DFT results

P21/c monoclinic phase of ZrO2 with B dopants at 6.25% of cation sites and charge-neutralizing O vacancies at 1.56% of sites, fully relaxed Zr30B2O63 supercell, one special quasi-random structure by r2SCAN+rVV10 (remark: not checked against measurements) → shortest lattice parameter of the pseudocubic cell 5.141 Å, length of the middle pseudocubic axis 5.178 Å, longest pseudocubic lattice constant 5.337 Å
gas-phase dissociation GaMe2(CF3) → GaMe(CF3) + CH3 by r2SCAN-D4//ωB97X-D3(BJ) (remark: not checked against measurements) → bond dissociation energy D_0 3.01 eV
InGaZnO4 (amorphous, quench rate = 270 K/ps), 24 Ga atoms, sample 5, generated by quenching, no defect introduced by r²SCAN (remark: such values missed their lab check; a learned potential made the glass) → mean absolute ⁷¹Ga quadrupolar coupling constant C_Q over all sites 19.1 MHz, average absolute ⁷¹Ga NQCC (C_Q) across the 16 sites bonded to 4 O atoms 18.4 MHz, average absolute ⁷¹Ga NQCC (C_Q) across the 8 sites bonded to 5 O atoms 20.6 MHz
clean W(110), reaction MoCl5 → MoCl4* + Cl* at a full inhibitor layer of dichlorodimethylsilane (bound by SiMe2Cl2 → SiC2H6* + 2 Cl*; 2.0 per nm²), less one molecule per cell,, 1.48 nm² periodic slab, gas held at 10 Pa by transition-state theory on r2SCAN+rVV10 (remark: not checked against measurements; from a constrained structure, not a true saddle; the inhibitors move aside, over an unknown barrier; the product can fall back, so it assumes a further step that takes 1 s; with estimated vibrations) → log10(net TOF / s⁻¹) at 250 °C, without competing reactions -2.0, log10(net TOF / s⁻¹) at 400 °C, without competing reactions -1.4, log10(net TOF / s⁻¹) at 550 °C, without competing reactions -0.9
a-SiO2 with 4.1 OH/nm², etch step (*O)2Si(OH)2 + HF(g) + NH3(g) → (*O)SiF(OH)2 + *OH + NH3(g) (HF breaking the Si-O back bond, with NH3 as the proton's relay), Si site with initial Si–O bond lengths of 1.60, 1.63, 1.64 and 1.64 Å, cell area 1.45 nm² by r2SCAN+rVV10 (remark: one patch of a glass that a learned potential made; one site of one small amorphous model; the saddle covers only a later part of the step; the surface is metastable, as it has a lower form) → q_Bader(O, reacting atom) at the TS -1.53 e, q_Bader(Si, reacting atom) at the TS 3.35 e, q_Bader(F, reacting atom) at the TS -0.88 e, q_Bader(N, reacting atom) at the TS -1.10 e
ZnO (P63mc) with In on 2.08% of the Zn sites (8.8×10²⁰ cm⁻³), periodic array of neutral dopants, at the undoped r2SCAN lattice, no spin-orbit coupling by HSE06 on r2SCAN geometries (remark: not checked against measurements) → Fermi level position above the CBM (pristine host, same electron density, compensating jellium) 1.038 eV
splitting of surface-bound BO into adsorbed boron and oxygen atoms on Mo(111) by harmonic transition-state theory on rev-vdW-DF2 (remark: this method missed its lab check on barriers) → log10 of the forward rate constant in s⁻¹ at 200 °C 3.4, log10 of the forward rate constant in s⁻¹ at 300 °C 5.0, log10 of the forward rate constant in s⁻¹ at 400 °C 6.1, log10(k_rev/s⁻¹) at 300 °C, per site at unit coverages 7.5
amorphous oxide with a metal composition of In:Ga:Zn = 3:1:2, Zn atom (bonded to 4 O; 2.79 Å from the defect) at interstitial H (charge -1; as a hydroxyl; nearest metals In at 2.4 Å, In at 2.5 Å, Ga at 2.6 Å, Zn at 2.7 Å and Zn at 2.8 Å) by LAK on r2SCAN geometries (remark: such values missed their lab check; a learned potential made the glass; metals trap two of the electrons, and in HSE06 such forms are almost never as stable as charge +1) → ⁶⁷Zn quadrupolar coupling constant C_Q -22.2 MHz
a free-standing (111) film of 2 cation layers cut from cubic (fluorite, Fm-3m) CeO2, bare by one-shot HSE06 on r2SCAN+rVV10 orbitals and geometries (remark: not checked against measurements; the k-mesh can miss a band edge) → VBM depth below the mean vacuum level of the two faces 7.08 eV
a-HfO2 (6.7 OH/nm²), inhibitor layer of 3-hexyne (bound by hexyne + H* → C6H11*), 1.19 nm² periodic slab model by ωB97M-V//r2SCAN+rVV10 (remark: r2SCAN+rVV10 missed its lab check on layers' densities and losses; one patch of a glass that a learned potential made; this layer may not form) → stepwise reaction energy per added molecule for a coverage increase from 0 to 0.8 molecules/nm² -1.80 eV, stepwise reaction energy per added molecule for a coverage increase from 0.8 to 1.7 molecules/nm² -1.70 eV, stepwise reaction energy per added molecule for a coverage increase from 1.7 to 2.5 molecules/nm² -1.71 eV, stepwise reaction energy per added molecule for a coverage increase from 2.5 to 3.3 molecules/nm² -1.29 eV
Pca21-phase HfO2 with silicon on 3.12% of its cation sites and charge-uncompensated vacancies on 1.56% of its O sites, cell and ions relaxed to zero stress, single Hf31SiO63 SQS cell, single-domain state, 1 along the long axis, 3 along P measured from the fluorite phase by r²SCAN (remark: not checked against measurements) → stiffness tensor element c11 358 GPa, stiffness tensor element c22 396 GPa, stiffness tensor element c33 393 GPa, stiffness tensor element c23 132 GPa, stiffness tensor element c13 103 GPa, stiffness tensor element c12 136 GPa
Cl in place of one Ta atom 3.7 Å below the N-terminated ε-TaN(10-11) surface, Cl relaxes off the site by rev-vdW-DF2 (remark: metastable, as a structure with a displaced host atom lies over 1 eV lower) → h_Cl above the clean-surface top atomic plane -4.24 Å, shift of Cl from its lattice site 1.42 Å, nearest Cl–Ta separation 2.29 Å, nearest Cl–N separation 2.34 Å, Bader effective charge of Cl -0.47 e, largest shift in a host atom's position 0.34 Å
Si:ZrO2 in the monoclinic P21/c structure at 12.5% cation substitution, the dopants filling consecutive adjacent cation planes normal to the polar phase's c axis, supercell of Zr28Si4O64, σij = 0 for all components by GGA-PBEsol (remark: the monoclinic phase is strongly distorted) → mean static relative permittivity at constant strain 20.3, lowest principal clamped static permittivity ε^S 17.4, intermediate principal clamped static permittivity ε^S 20.0, highest principal static k value at fixed strain 23.6
single Mo adatom on Co(0001) with Pd in a quarter of its top layer by transition-state theory on r2SCAN+rVV10 with RPBE's prefactor (remark: not checked against measurements; functionals disagree on its spin; the added element's arrangement is assumed) → hop frequency per pathway in the easiest direction at 25 °C 3200 s⁻¹, hop frequency per pathway in the easiest direction at 100 °C 250000 s⁻¹, hop frequency per pathway in the easiest direction at 250 °C 3.6e+07 s⁻¹, hop frequency per pathway in the easiest direction at 400 °C 5.6e+08 s⁻¹
gas-phase dissociative electron attachment e⁻ + MgH(vinyl) → Mg(vinyl)⁻ + H by ωB97M-V//ωB97X-D3(BJ) (remark: not checked against measurements) → thermochemical onset at 0 K 2.06 eV
elementary step C2H5* + * → CH3CH* + H* on Ru(0001) by harmonic transition-state theory on RPBE//rev-vdW-DF2 → log10 of the forward rate constant in s⁻¹ at 200 °C 11.1, log10 of the forward rate constant in s⁻¹ at 300 °C 11.5, log10 of the forward rate constant in s⁻¹ at 400 °C 11.7, log10(k_rev/s⁻¹) at 300 °C, per site at unit coverages 6.9
gas-phase reaction Nb(NMe2)5 + H2 → NbH(NMe2)4 + HNMe2 by PBE0-D3(BJ) (remark: not checked against measurements) → HTS − ΣH(separated reactants) at 298 K, one step 83.2 kJ mol⁻¹, entropic term ΔS‡ of the one-step barrier at 298 K and 1 bar, measured from separated reactants -112 J/(mol K)
fcc-Ag Σ9(114) GB (symmetric tilt, [1-10] axis) by r²SCAN (remark: a lower structure may exist; may depend on the cell's size) → d_min(Ag-Ag) 2.76 Å
gaseous FeOBr, name: bromooxoiron by binary-encounter-Bethe (BEB) theory on Hartree-Fock orbitals with an ωB97M-V threshold (remark: not checked against measurements; its ionization threshold is unsure; Hartree-Fock's electronic state may differ from DFT's) → Maxwellian-averaged ionization rate coefficient at an electron temperature of 2 eV 1.8e-16 m³/s, Maxwellian-averaged ionization rate coefficient at an electron temperature of 3 eV 1.6e-15 m³/s, Maxwellian-averaged ionization rate coefficient at an electron temperature of 5 eV 1.1e-14 m³/s, Maxwellian-averaged ionization rate coefficient at an electron temperature of 10 eV 5.6e-14 m³/s
bare Ir(111), Al atom (bonded to 2 C and Cl, and to 3 Ir of the surface) of intact adsorbed AlMe2Cl, coverage 0.98 per nm² by PBEsol ΔSCF on r2SCAN+rVV10 geometries (remark: not checked against measurements; partly dissociated, with a bond stretched by over 18%) → Al 2p3/2 core-electron binding energy shift (ΔCEBE) relative to Al attached to 2 C and Cl in an isolated (CH3)2AlCl molecule, once the adsorbate-free surface's work function is added -1.86 eV
amorphous In-Ga oxide (In:Ga = 1:1), Ga atom (bonded to 4 O at 1.83 to 1.88 Å) (the higher in coupling of 2 such), defect-free, quenched sample 4 by LAK on r2SCAN geometries (remark: such values missed their lab check; a learned potential made the glass) → ⁷¹Ga quadrupolar coupling constant C_Q 17.8 MHz
Mo single atom on suspended monolayer h-BN with a single V_B defect, at its final position after adsorption by r2SCAN+rVV10 → QB(Mo) 1.44 e, Hirshfeld spin moment of Mo 2.57 μ_B, net spin moment 3 μ_B, nearest-neighbour Mo–N distance 1.94 Å
monoclinic ZrO2 (space group P21/c), Be on Zr's site, in its lowest form at each charge by HSE (remark: not checked against measurements) → formation energy relative to the unstrained crystal at -1.5% hydrostatic volume strain, charge -2, Fermi energy at the valence band edge 80 meV, formation energy relative to the unstrained crystal at +1.5% hydrostatic volume strain, charge -2, Fermi energy at the valence band edge -43 meV, formation energy at -2% (001) biaxial strain relative to the unstrained crystal, charge state -2, Fermi level at the valence band maximum 206 meV, formation energy at +2% (001) biaxial strain relative to the unstrained crystal, charge state -2, Fermi level at the valence band maximum -179 meV, strain-induced shift in formation energy for charge state q = -2 with EF at the valence band maximum, uniaxial stress along [100], ε = -1% 104 meV, strain-induced shift in formation energy for charge state q = -2 with EF at the valence band maximum, uniaxial stress along [100], ε = +1% -103 meV
sulfur impurity at the CSL Σ3 (112)[1-10] symmetric tilt boundary in face-centred cubic copper, one segregated atom for every 0.63 nm² of boundary by GGA-PBEsol (remark: only its sign in r2SCAN was checked against measurements) → Rice-Wang change in cleavage work per impurity atom (negative when embrittling), impurity at its minimum-energy site on either cleaved surface -1.98 eV
cubic AlIn3As4 (space group No. 215), Sn_Al center, ordered alloy by HSE06 + a hydrogenic model with r2SCAN's band mass (remark: spin-orbit coupling matters here, and is left out; this method missed its lab check) → charge-state transition level (0/+1) referenced to the VBM 1.04 eV, charge-state transition level (0/+1) under the CBM 0.00 eV
dissociation step *CCHCHCCHC → *CCHCHC + *CHC on N/Rh(111) with 4.0 N atoms per nm² already on the surface, periodic surface cell of 1.01 square nanometres by harmonic transition-state theory on r2SCAN+rVV10//rev-vdW-DF2 (remark: the same calculation in rev-vdW-DF2 missed its lab check on clean surfaces' barriers; the layer rearranges into a higher form than its reference, and a lower one may exist; the slab's lower magnetic state isn't used) → log10 of the forward rate constant in s⁻¹ at 200 °C -3.9, log10 of the forward rate constant in s⁻¹ at 300 °C -0.8, log10 of the forward rate constant in s⁻¹ at 400 °C 1.4
aluminum- and cerium-doped Pca2_1 HfO2 with the two dopants on 6.25% and 3.12% of the cation sites respectively and 1.56% of the O sites vacant for charge compensation, fully relaxed, one Hf29Al2CeO63 SQS, uniform switching through the tetragonal P4_2/nmc structure by DFT-LDA (remark: not checked against measurements; the tetragonal structure is distorted) → energy barrier to polarisation reversal, ΔEb 52.1 meV per formula unit, E_reversed − E_initial (dopants fixed in place) 19.0 meV per formula unit, Ps along c (ΔP/2) 49.0 μC/cm²
Zn/O co-doped AlN (8.33% Zn on metal sites, 8.33% O on anion sites) constrained to the flat-layered hexagonal geometry, fully relaxed Al44Zn4N44O4 supercell, one special quasi-random structure by DFT-LDA (remark: not checked against measurements) → ΔE vs. wurtzite (B4) 191.8 meV per formula unit
the gas-phase reaction SnMe(NH2)3 → Sn(NH2)3 + Me by r2SCAN-D4//PBE0-D3(BJ) → DH_298 (bond dissociation enthalpy) 235.5 kJ mol⁻¹
amorphous TiO2 with 4.1 OH per nm², HfCl4 adsorbed on a full inhibitor layer of butanethiol (bound by BuSH + OH* → C4H9S* + H2O; 2.7 per nm²), 1.46 nm² cell by transition-state theory on rev-vdW-DF2//r2SCAN+rVV10 (remark: not checked against measurements; one patch of a glass that a learned potential made; with estimated vibrations) → Arrhenius activation energy for molecular desorption (250 °C) 1.67 eV, log10[k_des,mol (s⁻¹)] at 150 °C -2.0, log10[k_des,mol (s⁻¹)] at 250 °C 1.8, log10[k_des,mol (s⁻¹)] at 350 °C 4.3
reaction Al(CH3)2Cl(g) + Si2H6(g) → Al(SiH3)(CH3)Cl(g) + SiH3CH3(g) by ωB97X-D3(BJ) → entropy of activation at 298 K with respect to the free reactants (singlet channel, 1 bar standard state) -188.3 J/(mol K), ΔE_ZPE (singlet TS minus separated reactants) 12.8 kJ mol⁻¹
an isolated pair of neutral Zn and Pt atoms, lowest electronic state found, head-on collision, by centre-of-mass energy by scalar-relativistic Hartree-Fock (remark: not checked against measurements; lacks spin-orbit coupling, which matters here) → apsis of the collision at 1 eV 2.033 Å, apsis of the collision at 3 eV 1.874 Å, apsis of the collision at 10 eV 1.635 Å, apsis of the collision at 30 eV 1.402 Å, apsis of the collision at 100 eV 1.128 Å